Calculated properties

At the rev-vdW-DF2//r²SCAN+rVV10 level, the reaction O-H* + MoCl5 → O-MoCl4* + HCl at a full inhibitor layer of hexanethiol (bound by HexSH + OH* → C6H13S* + H2O; 4.5 per nm²) on amorphous Al2O3 with 7.2 OH per 100 Å² of surface (1.11 nm² of surface per supercell) (remark: not checked against measurements; from a constrained structure, not a true saddle; one patch of a glass that a learned potential made; the slab has a lower form) shows an ETS relative to the separated reactants of 1.73 eV, an Ea from the adsorbed state of 2.22 eV and a transition-state energy difference between the inhibited and uninhibited surfaces (inhibited − uninhibited, each at its best site) of 2.74 eV.

According to r²SCAN+rVV10, the removal of one surface atom as HfBr4(g) on Br-substituted a-HfO2, 5.0 of the initial 6.7 OH per nm² exchanged for Br (periodic surface cell, 1.20 nm² in area) (remark: not checked against measurements; a rebuilt layer, which a real surface needn't reach; an upper bound; one patch of a glass that a learned potential made) has an E_rem, lowest value among the sites found, any ligands sourced from the surface of 6.95 eV.

At the ωB97M(2)//PBE0-D3(BJ) level, the gas-phase reaction Al(CH3)I2 → AlI + CH3I (remark: not checked against measurements) shows a molar enthalpy of reaction at 298 K of 254.9 kJ/mol.

According to PBE0-D3(BJ)//ωB97X-D3(BJ), the gas-phase dissociative ionization e⁻ + AlMe2(OH) → AlMe2 + OH⁺ + 2 e⁻ (remark: not checked against measurements) has a reaction threshold energy from thermochemistry at 0 K of 18.32 eV.